Calculated properties

cubic Sb₃Sc₄ (I4̄3d) by r2SCAN+rVV10 -> crystal density 5.53 g/cc, decomposition energy (negative if stable) 13 meV atom⁻¹, E_coh per atom 4.64 eV per atom, D(E_F) 0.38 per eV per atom
rhombohedral AlZn₃Zr₂ (R3̄m) by DFT-PBEsol -> ΔH_f -0.4 eV per atom
orthorhombic COs₂SiY (Cmcm) by r2SCAN+rVV10 -> modulus of rigidity 95 GPa, E 249 GPa
Nb18VGa11 (C2) by DFT-PBEsol -> modulus of rigidity 97 GPa, E 247 GPa
trigonal Bi₂La₃S (P3̄m1) by DFT (r2SCAN) -> modulus of rigidity 33 GPa, E 84 GPa
tetragonal F₅Nb₂O (I4/mmm), (310) slab by DFT (r2SCAN) (remark: perhaps lowered by a distortion) -> surface energy 0.7 J/m^2
hexagonal Ga₃Y₅ (P6₃/mcm), (112̄2) slab by DFT (r2SCAN) -> WF 3.3 eV
rhombohedral AgLi₃Sn (R3m), (011̄2) slab by r2SCAN+rVV10 -> surface energy 0.8 J/m^2
monoclinic Zn(NO₃)₂·2H₂O (P2₁/c) by DD-r2SCANH with spin-orbit coupling -> minimum direct energy gap less the fundamental gap with the dielectric-dependent hybrid DD-r²SCANH 0.04 eV
tetragonal Ru₃Si₂Ta (P4/mmm) by DFT (r2SCAN) -> ΔH_f -0.6 eV per atom
hexagonal Ag₇Sn (P6̄m2) by r2SCAN+rVV10 -> average surface energy of the equilibrium crystal shape 1.097 J/m^2, surface area fraction of the dominant form on the equilibrium crystal shape 35 %, equilibrium morphology flatness 1, elongation ratio of the Wulff shape 1.05, Wadell sphericity of the Wulff polyhedron 0.95, 5 nm particle formation energy 0.153 eV per atom
SmGaTe2 (R-3m) by HSE06+D3 (remark: 4f moments left out) -> magnetic moment per atom 0.0 μ_B/atom
rhombohedral C₃NSc₈ (R3̄m), (0001) slab by r2SCAN+rVV10 -> surface energy 1.4 J/m^2
In2GeTe (P-4m2) by r2SCAN+rVV10 -> crystal density 5.55 g/cc, decomposition energy (negative if stable) 18 meV atom⁻¹, E_coh per atom 3.17 eV per atom
tetragonal ordered Ga₀.₈Al₀.₂N (I4̄m2), neutral nitrogen vacancy defect (Vac_N), N-rich by DFT (r2SCAN) -> ΔE_f 4.1 eV
Er3HfN4 (Cmmm) by DFT (r2SCAN) -> modulus of rigidity 160 GPa, E 383 GPa